Formula	Symmetry	Case	Method	Remark	On-site force constant of Bi (softest direction) [eV/Å²]	On-site force constant of Bi (intermediate direction) [eV/Å²]	On-site force constant of Bi (stiffest direction) [eV/Å²]
beta-Si3N4	P63/m	Bi_{Si}, net charge -1, off-centre Bi in the optimised geometry, akin to an interstitial with an adjacent vacancy	PBEsol	its small supercell probably lowers the symmetry	14.4	15.0	28.1